{"formula": "monoclinic Sn₂TaSe₄Te₂", "sg": "C2/m", "xc": "WC", "DOS near E_F (about ±0.4 eV) [states/eV per atom]": 0.416}